DFT results

With r²SCAN, we obtain for CaMnGa$_3$ (I$\bar{4}$m2) a density of states at the Fermi level of 0.28 per eV per atom. Calculations on K$_3$GaSe$_3$ (P2$_1$/c) with r²SCAN+rVV10 yield a CBM effective mass of 0.31 m_0. With r²SCAN+rVV10, we obtain for La$_4$Bi$_2$AsN$_2$ (C2/m) a Drude plasma frequency of 2.08 eV, an rms band velocity at the Fermi level of 4.11 ×10⁵ m/s, a λ × ρ$_0$ of 54.9 ×10⁻¹⁶ Ω m², an ω$_p$,min of 0.64 eV, a maximum plasma frequency of 3.23 eV and a product of resistivity and electron mean free path along the most favourable axis of 28.5 ×10⁻¹⁶ Ω m². Calculations on Y4Si3 (I-43d) with r²SCAN yield an average Bader charge of Y of 1.61 e and an average Bader charge of Si of -2.15 e. Calculations on HBr phase III with r²SCAN+rVV10 yield a formation energy per atom of -0.26 eV per atom. Calculations on Pd3Au3Te8 (R-3m) with r²SCAN+rVV10 yield an interband imaginary permittivity ε″ at 3 eV of 7.4 and an interband imaginary permittivity ε″ at 5 eV of 6.9. With r²SCAN, we obtain for CaIr$_2$Al$_{10}$ (Cmcm) a worst-axis ρ$_{0λ}$ of 45.0 ×10⁻¹⁶ Ω m². Calculations on UCoAl$_4$ (P$\bar{6}$2m) with r²SCAN yield a wavelength of the dip in R(λ) of 430 nm and a reflectance at the local minimum of the reflection spectrum of 52 %.